Calculated properties

| compound | case | theory | remark | total electron ionization cross section at 70 eV [Å²] | total electron ionization cross section at 100 eV [Å²] | total electron ionization cross section at 200 eV [Å²] | total electron ionization cross section at 500 eV [Å²] | total electron ionization cross section at 1000 eV [Å²] |
|---|---|---|---|---|---|---|---|---|
| gaseous Zr(NCO)(NMe2)3 | name: tris(dimethylamido)(isocyanato)zirconium | binary-encounter-Bethe (BEB) theory on G0W0 levels//ωB97X-D3(BJ) | not checked against measurements | 35.4 | 34.7 | 27.8 | 16.4 | 9.97 |